With RPBE//rev-vdW-DF2, we obtain for the I-transfer step from adsorbed BHI to the Mo(110) surface, BHI* → BH* + I* (remark: not checked against measurements) a reaction energy with each species adsorbed separately of -0.92 eV. Calculations on the reaction EtSH → C2H5S* + H* (by C-H scission; EtSH = ethanethiol) on bare Ru(0001) (1.01 nm² cell) with optB88-vdW//r2SCAN+rVV10 (remark: not checked against measurements) yield a reaction energy with the products still adsorbed and the surface annealed, referenced to the separated reactants of -1.72 eV. Calculations on the reaction O-H* + MoOCl4 → O-MoOCl3* + HCl at a full inhibitor layer of ethanol (bound by EtOH + OH* → C2H5O* + H2O; 3.4 per nm²), less one molecule per cell, on a-SiO$_{2}$ with a surface OH coverage of 4.1 per nm² (surface cell area 1.45 nm²) with ωB97M-V//r2SCAN+rVV10 (remark: not checked against measurements; one patch of a glass that a learned potential made; the separated products may be too high; the slab has a lower form) yield a net reaction energy with reactants and products at infinite separation of -0.11 eV.